Computed values

- CuSbSnS<sub>4</sub> (Imma), titanium incorporated on the tin sublattice (TiSn), site fraction 1/4: r²SCAN near-Fermi-level density of states (DOS, window half-width ≈ 0.4 eV) 0.234 states/eV per atom
- Mg<sub>4</sub>LaIr<sub>2</sub> (P4<sub>2</sub>/mnm): GGA-PBEsol near-Fermi-level density of states (DOS, window half-width ≈ 0.4 eV) 0.396 states/eV per atom, VRH shear modulus G 30.73 GPa, VRH-averaged elastic modulus E 81.59 GPa, elastic tensor component C<sub>11</sub> 107.0 GPa, elastic tensor component C<sub>12</sub> 47.32 GPa, elastic tensor component C<sub>13</sub> 76.32 GPa